| formula | space group | theory | magnetization M [μ_B/atom] |
|---|---|---|---|
| Mn2Cd3O7 | I4/mmm, #139 | DFT (r2SCAN) | 0.00 |